Calculated properties

RPBE//rev-vdW-DF2 run on CH3C(O)CHC(CH2)O adsorbed on Rh(100) (remark: the same calculation in rev-vdW-DF2 missed its lab check) finished: formation energy E_f with respect to gaseous CH₄, H₂O and H₂ = 6.57 eV
r²SCAN run on interstitial F in amorphous In-Ga-Zn oxide (In:Ga:Zn = 2:1:1), at a site where it rests at charge -1 as a fluoride ion, with F bonded to In at 2.22 Å, In at 2.23 Å, Fermi level at the conduction band minimum, against ½F2 (remark: a learned potential made the glass; not checked against measurements; one site in one model) finished: formation energy in charge state -1 = -3.20 eV
HSE run on interstitial H near the interface of GeO2 on Ge(110), 4.8 Å into the amorphous GeO2 from interface 2, bonded to 1 O at charge +1, bonded to 1 O at charge -1, Fermi level at the VBM of Ge, against H2 molecules (remark: one site in one model; its depth differs with its charge; not checked against measurements) finished: defect formation energy in charge state +1 = -0.11 eV
HISS run on a Si vacancy near the interface of nitrided SiO2 on Si0.75Ge0.25(110) strained to Si, 2.7 Å into the Si0.75Ge0.25 from interface 1, at a site bonded to 2 Ge + 2 Si, Fermi level at the VBM of Si0.75Ge0.25, against Si (remark: one site in one model; a nearby site is lower; a lower state of another sort isn't counted; the defect moves or rebonds away from this site; includes a wider rearrangement of the stack; its rebonding leaves an atom further out short of a bond; not checked against measurements) finished: defect formation energy in charge state 0 = 3.29 eV
RPBE//rev-vdW-DF2 run on atomic H adsorbed on Si-terminated tetragonal MoSi2(112) precovered with 3.6 (Cp) per nm², slab area 1.65 × 10⁻¹⁴ cm² per cell (remark: the same calculation in rev-vdW-DF2 missed its lab check on clean surfaces; the search may have missed a lower arrangement of the layer) finished: ΔE_f (vs. H₂(g)) = -0.08 eV
rev-vdW-DF2 run on Cu(CH3NC(CH3)NCH2) adsorbed on Al/Cu-terminated η2-CuAl(001) (axes b < c < a) (remark: this method missed its lab check) finished: formation energy relative to Cu(s), CH₄(g), NH₃(g) and H₂(g) = 3.20 eV
HISS run on Ga_As near the Al₂O₃/As-terminated GaAs(001) interface, 1.5 Å into the GaAs from interface 2, the lower As-terminated (001) face of GaAs against Al2O3, at a site bonded to 1 Al + 1 As + 2 Ga, Fermi level at the VBM of GaAs, against α-Ga and grey As (remark: one site in one model; a hybrid's energy for a metal is a doubtful reference; not checked against measurements) finished: defect formation energy in charge state -1 = 2.01 eV, defect formation energy in charge state -2 = 3.05 eV
HSE run on interstitial indium near the interface between amorphous Al₂O₃ and the underlying amorphous InGa₃Zn₂O₈, 1.0 Å into the amorphous Al2O3 from interface 1, bonded to 4 O at charge +3, Fermi level at the VBM of amorphous InGa3Zn2O8, against tetragonal In (remark: one site in one model; includes a wider rearrangement of the stack; the defect moves or rebonds away from this site; not converged with the cell's size; an unsure charge correction; a hybrid's energy for a metal is a doubtful reference; not checked against measurements) finished: defect formation energy in charge state +3 = -10.08 eV
HSE run on Zn on Al's site near the interface of amorphous Al2O3 on amorphous InGaZn4O7, 0.9 Å into the amorphous Al2O3 from interface 2, at a site bonded to 5 O, Fermi level at the VBM of amorphous InGaZn4O7, against hcp Zn and fcc Al (remark: one site in one model; not converged with the cell's size; a hybrid's energy for a metal is a doubtful reference; not checked against measurements) finished: defect formation energy in charge state +1 = 4.80 eV, defect formation energy in charge state -1 = 6.57 eV
HISS run on substitutional carbon on the silicon site in the vicinity of the polar-face 4H-SiC/SiO₂ interface, 5.2 Å into the amorphous SiO2 from interface 2, the C face, (000-1), of 4H-SiC against SiO2, at a site bonded to 4 O, Fermi level at the VBM of 4H-SiC, against graphite and Si (remark: one site in one model; not checked against measurements) finished: defect formation energy in charge state +1 = 8.03 eV, defect formation energy in charge state 0 = 8.09 eV, defect formation energy in charge state -1 = 13.99 eV
HSE run on substitutional F on the O site in amorphous Ga-Zn-O (Ga:Zn = 5:1), arithmetic mean of 3 sites, each with 1 Ga and 1 Zn adjacent to the defect anion, E_F at the CB edge, μ set by ½F₂ and ½O₂ (remark: a learned potential made the glass; not checked against measurements) finished: formation energy in charge state -1 = 0.06 eV
RPBE//rev-vdW-DF2 run on SiH₃SiHSiH₃/NiSi(010) (Ni/Si-terminated, axis convention b < a < c) (remark: the same calculation in rev-vdW-DF2 missed its lab check; the surface itself rearranges; an adsorbate has partly split; some starts fell apart, so it may be short-lived) finished: reaction energy of formation from gaseous SiH₄ and gaseous H₂ = -0.77 eV
rev-vdW-DF2 run on SiH3SiH2 adsorbed on Si-terminated IrSi(011) (axes b < a < c) precovered with 4.4 PF3 per nm², slab area 1.57 × 10⁻¹⁴ cm² per cell (remark: this method missed its lab check on clean surfaces; the surface itself rearranges; a bond is so stretched that an adsorbate may be little more than its pieces) finished: reaction energy of formation from gaseous SiH₄ and gaseous H₂ = -0.49 eV
r²SCAN run on interstitial H near the SiO₂/Si₀.₅Ge₀.₅(001) interface, with the Si₀.₅Ge₀.₅ strained to Si, 0.6 Å into the amorphous SiO2 from interface 1, bonded to 2 Si at charge +1, bonded to 1 Si at charge -1, Fermi level at the VBM of Si0.5Ge0.5, against H2 molecules (remark: one site in one model; not checked against measurements) finished: defect formation energy in charge state +1 = 1.29 eV
HISS run on oxygen vacancy (V_O) close to the interface of indium-terminated InP(001) with Al₂O₃, 1.1 Å into the amorphous Al2O3 from interface 1, the upper cation-terminated (001) face of InP against Al2O3, at a site bonded to 2 Al + 1 In, Fermi level at the VBM of InP, against O2 molecules (remark: one site in one model; a lower structure may be missing; not checked against measurements) finished: defect formation energy in charge state +2 = 2.19 eV
RPBE//rev-vdW-DF2 run on SiHF₂/Ti₅Si₃(0001) with mixed Si/Ti termination (remark: the same calculation in rev-vdW-DF2 missed its lab check; the program warned about an electronic state) finished: formation energy E_f with respect to gaseous HF, SiH₄ and H₂ = -3.41 eV
rev-vdW-DF2 run on Al(CH3CH(CH2)CH3)(dmap) adsorbed on Al-terminated Ni2Al3(10-11), dmap: 1-dimethylamino-2-propoxide (remark: this method missed its lab check) finished: E_f [Al(s)/CH₄(g)/H₂O(g)/NH₃(g)/H₂(g) references] = 3.76 eV
HISS run on interstitial O near the interface of HfO2/SiO2 on Si(110), 0.0 Å into the amorphous SiO2 from interface 1, the upper (110) face of Si against SiO2, bonded to 2 Si at charge +2, bonded to 2 Si at charge 0, Fermi level at the VBM of Si, against O2 molecules (remark: one site in one model; its rebonding leaves an atom further out short of a bond; a charge may be bound only by the small cell; not checked against measurements) finished: defect formation energy in charge state +2 = -3.33 eV
HSE run on O_i in a-In-Ga-Zn-O (In:Ga:Zn = 3:2:1), site hosting a peroxide anion at net defect charge 0, cation–O distances 1.88 Å (Ga) and 2.26 Å (In) for one atom, 2.10 and 2.24 Å (both In) for the other, electron chemical potential at the CBM, ½O₂ reference state (remark: a learned potential made the glass; not checked against measurements, and a related check on crystals missed; a single hole may be bound too weakly; one site in one model) finished: formation energy in charge state -1 = 0.58 eV
HSE run on interstitial O near the interface of amorphous SiO2 on amorphous InGaZnO4 (model 2), 1.1 Å into the amorphous SiO2 from interface 2, bonded to 1 In + 1 O at charge +1, bonded to 3 In at charge -2, Fermi level at the VBM of amorphous InGaZnO4, against O2 molecules (remark: one site in one model; the defect moves or rebonds away from this site; not checked against measurements) finished: defect formation energy in charge state 0 = 1.41 eV
RPBE//rev-vdW-DF2 run on HCO/Ru(0001) precovered with dmbd at a density of 1.3 nm⁻², 1.59 nm² cell, dmbd: 2,3-dimethylbutadiene (remark: the same calculation in rev-vdW-DF2 missed its lab check on clean surfaces; an adsorbed state may be short-lived) finished: formation energy E_f with respect to gaseous CH₄, H₂O and H₂ = 1.93 eV
HISS run on H interstitial near the SiO₂–Si(111) interface, 0.1 Å from interface 1 on the amorphous SiO₂ side, Fermi level at the Si VBM, H₂ molecules as reference, 2 Si neighbours (q = +1), 1 Si neighbours (q = -1) (remark: one site in one model; its rebonding leaves an atom further out short of a bond; not checked against measurements) finished: defect formation energy in charge state -1 = 1.84 eV
HSE run on interstitial H near the interface of HfO2 on GaN(0001), 2.4 Å into the GaN from interface 2, the N face, (000-1), of GaN against HfO2, bonded to 1 N at charge +1, bonded to 3 Ga at charge -1, Fermi level at the VBM of GaN, against H2 molecules (remark: one site in one model; not checked against measurements) finished: defect formation energy in charge state 0 = 2.88 eV, defect formation energy in charge state -1 = 4.34 eV
RPBE//rev-vdW-DF2 run on atomic N adsorbed on Si-terminated NbSi2(10-12) precovered with 2.0 N per nm², 1.53 nm² cell (remark: the same calculation in rev-vdW-DF2 missed its lab check on clean surfaces; the surface itself rearranges; the search may have missed a lower arrangement of the layer) finished: reaction energy of formation from gaseous NH₃ and gaseous H₂ = 0.09 eV, adsorption energy difference from the bare surface (positive if weaker) = 0.03 eV